Calculated properties

Compound, Theory, Remark, Standard deviation over samples of the long-range migration barrier from the deepest site (charge +1) [eV]
interstitial H in amorphous In-Ga-Zn oxide (In:Ga:Zn = 4:1:1), HSE06 (relaxed in HSE06), "a learned potential made the glass; the activation energy is too high, to judge by measurements", 0.20
interstitial H in amorphous In-Zn oxide (In:Zn = 1:3), HSE06 hybrid DFT, "a learned potential made the glass; the activation energy is too high, to judge by measurements", 0.16